Simulation summary

Compound & Symmetry & Functional & Remark & Theoretical band gap Eg [eV] & experimental value \\
\hline
copper manganese sulfide (CuMnS4) & P21/c & HSE & - & 0.0 & - \\
strontium gallium oxide (SrGa4O7) & Pmn21 & HSE & - & 4.5 & - \\
TmBr2F & Immm & HSE & 4f levels left out & 4.9 & - \\
GeAsTe3 & P21/m & HSE & - & 0.0 & - \\
NaLiCO3 & P-6 & HSE & - & 6.5 & - \\
6R-PbI2 & - & HSE & - & 3.0 & PbI2 (hexagonal, P-3m1): band gap = 2.32 eV (298 K) \\
mercury thallium fluoride (Hg2TlF) & Pmmn & HSE & - & 0.2 & - \\
Ca3BCNBr2 & Pnma & HSE & - & 3.1 & - \\